- oxygen vacancy in amorphous indium–zinc oxide (In:Zn atomic ratio 2:1), Fermi level at the conduction band minimum, against ½O2: DD-PBE0 (remark: a learned potential made the glass; not checked against measurements) standard deviation over samples of the lowest formation energy plus long-range migration barrier, charge +2 0.17 eV
- interstitial hydrogen in amorphous indium gallium zinc oxide (In:Ga:Zn = 1:1:4), Fermi level at the conduction band minimum, against ½H2: r2SCAN (remark: a learned potential made the glass; the activation energy is too high, to judge by measurements) standard deviation over samples of the lowest formation energy plus long-range migration barrier, charge +1 0.10 eV
- V_O defect in amorphous InGaZnO$_4$ with a low density of 5.53 g/cm³, Fermi level at the conduction band minimum, against ½O2: r2SCAN (remark: a learned potential made the glass; not checked against measurements) standard deviation over samples of the lowest formation energy plus long-range migration barrier, charge +2 0.19 eV
- interstitial hydrogen in amorphous indium gallium zinc oxide (In:Ga:Zn = 1:3:2), Fermi level at the conduction band minimum, against ½H2: r2SCAN (remark: a learned potential made the glass; the activation energy is too high, to judge by measurements) standard deviation over samples of the lowest formation energy plus long-range migration barrier, charge +1 0.06 eV
- an O vacancy in amorphous In2O3, Fermi level at the conduction band minimum, against ½O2: HISS (remark: a learned potential made the glass; not checked against measurements) standard deviation over samples of the lowest formation energy plus long-range migration barrier, charge +2 0.33 eV
- interstitial hydrogen in amorphous indium gallium zinc oxide (In:Ga:Zn = 1:3:6), Fermi level at the conduction band minimum, against ½H2: HISS (remark: a learned potential made the glass; the activation energy is too high, to judge by measurements) standard deviation over samples of the lowest formation energy plus long-range migration barrier, charge +1 0.12 eV
- H_i in a-In-Ga-O (In:Ga = 3:1), Fermi level at the conduction band minimum, against ½H2: HISS (remark: a learned potential made the glass; the activation energy is too high, to judge by measurements) standard deviation over samples of the lowest formation energy plus long-range migration barrier, charge +1 0.08 eV
- H_i in a-In-Zn-O (In:Zn = 1:2), Fermi level at the conduction band minimum, against ½H2: DD-PBE0 (remark: a learned potential made the glass; the activation energy is too high, to judge by measurements) standard deviation over samples of the lowest formation energy plus long-range migration barrier, charge +1 0.09 eV
- H_i in a-In-Ga-O (In:Ga = 1:5), Fermi level at the conduction band minimum, against ½H2: DD-PBE0 (remark: a learned potential made the glass; the activation energy is too high, to judge by measurements) standard deviation over samples of the lowest formation energy plus long-range migration barrier, charge +1 0.08 eV
- interstitial H in amorphous In-Ga-Zn oxide (In:Ga:Zn = 5:1:6), Fermi level at the conduction band minimum, against ½H2: HSE06 (relaxed in HSE06) (remark: a learned potential made the glass; the activation energy is too high, to judge by measurements) standard deviation over samples of the lowest formation energy plus long-range migration barrier, charge +1 0.11 eV